Computed values

When a substitutional tellurium dopant (Te_Si) in hexagonal diamond Si (sublattice concentration 1/72) is calculated with HSE06 (remark: doubtful: it includes the strain energy of another functional's geometry), the substitution energy is 2.08 eV. When a substitutional aluminum impurity at the gallium site (Al_Ga) in Co2 Ga1 Zr5 (I4/mcm, tetragonal) (sublattice concentration 1/4) is calculated with MS-PBEl, the substitution energy is 0.59 eV. When a substitutional titanium impurity at the zirconium site (Ti_Zr) in Ga1 Pd9 Zr2 (P4/mmm, tetragonal) (sublattice concentration 1/4) is calculated with optB88-vdW (remark: doubtful: it includes the strain energy of another functional's geometry), the substitution energy is 0.85 eV. When a substitutional hafnium impurity at the zirconium site (Hf_Zr) (3-fold site) in Zr₃AlC₂ MAX phase (sublattice concentration 1/24) is calculated with r2SCAN, the substitution energy is -0.06 eV. When a substitutional zirconium impurity at the yttrium site (Zr_Y) (14-fold site) in In2 Pd1 Y6 (P-62m, hexagonal) (sublattice concentration 1/18) is calculated with PBEsol, the substitution energy is 0.38 eV. When a substitutional calcium impurity at the strontium site (Ca_Sr) in Al6 Sr1 Zn2 (P4/mmm, tetragonal) (sublattice concentration 1/4) is calculated with PET-MAD-S 1.6 (machine-learned potential), the substitution energy is -0.08 eV. We ran PET-OMat-S (machine-learned potential) on a substitutional lithium impurity at the gallium site (Li_Ga) (site 1 of 2) in hexagonal Ga₂S₃ (sublattice concentration 1/12) and found that its substitution energy is 0.18 eV. We ran r2SCAN on a substitutional selenium impurity at the antimony site (Se_Sb) (next to 4 Ga) in Al1 Ga3 P1 Sb3 (Amm2, orthorhombic) (sublattice concentration 1/12) (remark: doubtful) and found that its substitution energy is -0.20 eV. When a substitutional lutetium impurity at the strontium site (Lu_Sr) in double perovskite Sr₂AlTaO₆ (Fm-3m, cubic) (sublattice concentration 1/8) is calculated with HSE06 (remark: doubtful: it includes the strain energy of another functional's geometry), the substitution energy is 2.18 eV. When Fe substituting for Ge (site 1 of 2) in GeS2 (Fdd2) (1 in 12) is calculated with r2SCAN (remark: doubtful: it relaxed to a cell whose proportions differ from the given one's by over 8%), the substitution energy is 1.25 eV. We ran PBEsol on a substitutional gallium impurity at the aluminum site (Ga_Al) in Al1 Au1 (Cmcm, orthorhombic) (sublattice concentration 1/12) and found that its substitution energy is 0.43 eV. When a substitutional selenium impurity at the molybdenum site (Se_Mo) in As2 Mo1 (C2/m, monoclinic) (sublattice concentration 1/12) is calculated with OFR2 (remark: doubtful: it includes the strain energy of another functional's geometry), the substitution energy is 3.22 eV. When a substitutional tungsten impurity at the molybdenum site (W_Mo) in Co1 Mo2 Rh1 (P4/mmm, tetragonal) (sublattice concentration 1/16) is calculated with PET-OMat-S (machine-learned potential), the substitution energy is 0.04 eV. We ran PBEsol on a substitutional sulfur impurity at the nitrogen site (S_N) (site 2 of 4) in Al6 Hf1 Mg1 N8 (C2/m, monoclinic) (sublattice concentration 1/16) and found that its substitution energy is 3.55 eV. We ran r2SCAN on a substitutional thallium impurity at the tin site (Tl_Sn) in romarchite (SnO) (sublattice concentration 1/16) (remark: doubtful: it includes the strain energy of another functional's geometry) and found that its substitution energy is 0.46 eV. When a substitutional copper impurity at the iron site (Cu_Fe) in Fe2 Mn1 Ni2 (R-3m, rhombohedral) (sublattice concentration 1/14) is calculated with PBEsol, the substitution energy is 0.25 eV. When Ag substituting for Mg in MgHgSi2P4 (I-4) (1 in 8) is calculated with HSE06 (remark: doubtful: it includes the strain energy of another functional's geometry), the substitution energy is 2.32 eV. We ran PBEsol on a substitutional phosphorus impurity at the nitrogen site (P_N) (next to 6 Al) in Al3 N6 Sc2 Y1 (P-3m1, trigonal) (sublattice concentration 1/24) and found that its substitution energy is 3.58 eV. We ran HSE06 on a substitutional nickel impurity at the niobium site (Ni_Nb) (7-fold site) in Nb5 Te4 (I4/m, tetragonal) (sublattice concentration 1/15) and found that its substitution energy is 0.26 eV. We ran r2SCAN on a substitutional lead impurity at the strontium site (Pb_Sr) (10-fold site) in O5 Si1 Sr3 (I4/mcm, tetragonal) (sublattice concentration 1/12) and found that its substitution energy is 4.33 eV. When a substitutional nickel impurity at the copper site (Ni_Cu) in Al4 Cu1 La2 Pd3 (P-4m2, tetragonal) (sublattice concentration 1/4) is calculated with BEEF-vdW (remark: doubtful: it includes the strain energy of another functional's geometry), the substitution energy is -0.37 eV. When a substitutional bismuth impurity at the germanium site (Bi_Ge) in Ge2 Sn1 Te4 (P-1, triclinic) (sublattice concentration 1/10) is calculated with SG4 (remark: doubtful: it includes the strain energy of another functional's geometry), the substitution energy is -0.05 eV. When a substitutional copper impurity at the ruthenium site (Cu_Ru) in Ga4 Ir2 Ru1 Sr1 (R-3m, rhombohedral) (sublattice concentration 1/4) is calculated with PBEsol, the substitution energy is 0.38 eV. We ran PBEsol+D3 on a substitutional antimony impurity at the zinc site (Sb_Zn) (site 4 of 4) in Hg1 Te3 Zn2 (Pm, monoclinic) (sublattice concentration 1/8) (remark: doubtful: it includes the strain energy of another functional's geometry) and found that its substitution energy is 2.20 eV.